compound  case  method  remark  Gibbs energy of the reactant complex relative to the separated reactants (25 °C) [kJ/mol]  Gibbs energy of the first transition state relative to the separated reactants (H transfer, 25 °C) [kJ/mol]  Gibbs energy of the first intermediate relative to the separated reactants (with the bond whole, 25 °C) [kJ/mol]  Gibbs energy of the second intermediate relative to the separated reactants (with the bond broken and nothing in its place, 25 °C) [kJ/mol]  Gibbs energy of the product complex relative to the separated reactants (25 °C) [kJ/mol]
aqueous reaction between HF and Si(CH₂SiH₃)₂(OH)-CH₂SiH₃ (a cluster analogue of SiC or SiCO) that breaks the Si–C linkage  3 additional explicit water molecules, 1 M etchant, dissociative pathway  LC-ωPBE-D3(BJ)/SMD//B3LYP-D4  this method missed its lab check  18.3  151.3  149.5  124.3  -78.5